1. InGaF4 (P21/c): r²SCAN density 4.96 g/cm^3, energy relative to competing phases -5 meV atom⁻¹, cohesive energy E_c 3.99 eV atom⁻¹
2. Hf₈N₅ (P4̄m2): r²SCAN magnetic moment per atom 0.00 μ_B/atom
3. CoAl₂O₄ spinel: r2SCAN+U shear modulus G 100 GPa, modulus of elasticity 260 GPa; vs experiment: Young's modulus = 285 GPa (ceramic, 298 K, extrapolated to zero porosity)
4. Na₂Ba₄C₁₂H₇ (0001) (P3̄m1): r2SCAN+rVV10 vacuum work function 1.55 eV
5. Ra₂InSb₂F (P4₂/mcm), elements: metals: r2SCAN+rVV10 minimum site-exchange energy of two unlike atoms 2.78 eV
6. Sc₄Ir₆Al₁₇ (P1), non-spin-polarized: r²SCAN average volume per atom 16.3 Å^3/atom
7. La₂Hf₃Nb₂N₇ (Pm): r²SCAN average volume per atom 12.8 Å^3/atom
8. Sr2FeCrO8 (P-1): r²SCAN calculated E_g 1.82 eV
9. CuBeGePN₄ (112) (I4̄): r²SCAN (remark: may be polar) surface energy γ 2.03 J/m2
10. SrSO4 (Cmcm): r²SCAN density 3.50 g/cm^3, energy relative to competing phases 9 meV atom⁻¹, cohesive energy E_c 5.10 eV atom⁻¹; vs experiment: SrSO4 (phase not stated): density = 3.96 g/cm³ (orthorhombic)
11. BaCaMgP₂ (Cmc2₁): LAK E_f -1.22 eV atom⁻¹
12. RaPdSi (P2₁3): r²SCAN E_f -0.69 eV atom⁻¹